## HfWRuC in P-6m2, Re_W, sublattice concentration 1/8
OFR2 results
DOS near EF (about ±0.4 eV): 0.544 states/eV per atom

## Mg4Au5Cu in P4/mmm
PBEsol results
ΔEf: -0.49 eV per atom

## SrRuIrO6 in P312, Sr_i (q = 0), 27 atoms/cell
r2SCAN results
remark: doubtful
maximum displacement of a host atom from its unrelaxed position: 0.360 Å

## InGa4NAs4 in Cm, neutral In-on-Ga antisite (site 1 of 4), 30-atom cell, from the pure elements
PBEsol results
formation energy: 0.55 eV

## barium disilicide in P6/mmm, Au_Si, Au doping level: 6.25%
mBEEF results
DOS near EF (about ±0.4 eV): 0.440 states/eV per atom

## TiGeTe4 in Cmc2_1, 2D sheet, 1-layer
rVV10 results
hole effective mass (harmonic mean over directions): 0.176 m0

## Mg13Mn(110) surface in C2/m, 14.2 Å thick layer
PBEsol results
remark: not the ground state
WF: 3.71 eV

## cubic Laves phase NbCo2, Si_Co, sublattice concentration 1/16
r2SCAN results
DOS near EF (about ±0.4 eV): 1.331 states/eV per atom

## 2H-MoS2 in P63/mmc, Ir substituting for Mo, 1 in 8
rVV10 results
lattice parameter along the a axis: 3.221 Å
c-axis lattice parameter: 12.39 Å
avg. dopant–NN distance (6 neighbors): 2.477 Å
relative change in mean atomic volume: 0.627 %

## ScZr2Co, (100) film, about 9 Å thick (on the ordered crystal's own axes), with Fe for the outermost Co
HSE06 results
calculated E_gap: 0.00 eV

## ordered SnGe0.5Si1.5N4 in C2/m, Pb_Ge, sublattice concentration 1/4
PBEsol results
calculated width of the largest electronic gap close to EF: 0.817 eV
calculated gap between the highest occupied and lowest unoccupied levels: 0.817 eV

## ordered In0.5Ga0.5Se0.75Te0.25 in Pm, 2D sheet, 1-layer
vdW-DF2 results
remark: doubtful
valence band maximum below the vacuum level: 6.21 eV

## phenacite-type germanium nitride, Ta_Ge, sublattice concentration 1/12
LDA results
remark: doubtful: the moment doesn't fit the electron count, so bands are partly filled on this k-mesh
total spin magnetic moment of the cell: 0.555 μB
largest atomic spin magnetic moment: 0.260 μB

## Mg3TiRh4 in R-3m, (11-20) surface, 10.9 Å film
HSE06 results
remark: doubtful: it includes the strain energy of another functional's geometry
E_surf: 1.80 J/m2

## Nb5Sn in C2/m, Al substituting for Sn, 1 in 4
PBEsol results
substitution energy: 0.07 eV

## VSe in Cmcm, Au substituting for V, 1 in 16
r²SCAN+D3(BJ) results
remark: doubtful: it includes the strain energy of another functional's geometry
substitution energy: 2.94 eV